Computed values

Calculations on orthorhombic HfCoSi(001) surface (Pnma, #62) (slab thickness = 3.5 Å) with BEEF-vdW yield a workfunction of 3.82 eV.

Calculations on neutral Va$_\text{Pt}$ (site 2 of 5) in tetragonal VCoPt$_{14}$ (P4/mmm, #123) (32-atom supercell) with DFT-r2SCAN (remark: doubtful) yield a total magnetization of the cell of 10.55 μ_B.

Calculations on tetragonal Ag$_{2}$CuInS$_{4}$(100) surface (I$\bar{4}$, #82) (slab thickness = 14.0 Å) with DFT-HSE06 yield a calculated bandgap of 0.00 eV.

With DFT-HSE06, we obtain for neutral Vac$_\text{Au}$ (next to 2 Ag, 8 Au and 2 Zr) in monoclinic ZrAu$_{6}$Ag (C2/m, #12) (32-atom supercell) an electronic DOS in a window of about ±0.4 eV centered on the Fermi energy of 0.336 states/eV per atom.

With TASK, we obtain for tetragonal YIr$_{2}$P$_{2}$(100) surface (P4/nmm, #129) (slab thickness = 8.2 Å) a calculated bandgap of 0.00 eV.

Calculations on Cd$_\text{Tl}$ (next to 3 F and 3 O) in rhombohedral Tl$_{3}$TeO$_{3}$F$_{3}$ (R3, #146) (substituted fraction x = 1/9) with DFT-PBEsol yield an energy of substitution of -0.02 eV.

With HSE06@PBE, we obtain for Al5PSb4 (Imm2) a calculated bandgap of 1.31 eV.

Calculations on orthorhombic Fe$_{2}$CoNi$_{3}$ (Cmmm, #65) with DFT-HSE06 yield an electronic DOS in a window of about ±0.2 eV centered on the Fermi energy of 0.253 states/eV per atom, an electron spin polarization in an energy window around E$_{F}$ of -23.95 % and a largest local spin magnetic moment μ$_{spin}$ of 3.324 μ_B.